Calculated properties

| Crystal | Space group | Functional | Lattice constant a [Å] | Lattice constant b [Å] | Lattice constant c [Å] | Density [g/cm³] | Mean distance to the nearest neighbour [Å] | Shortest distance between two atoms [Å] |
|---|---|---|---|---|---|---|---|---|
| Ni2CuSn | Ama2 | DFT (PBEsol) | 4.236 | 9.214 | 5.253 | 9.706 | 2.532 | 2.503 |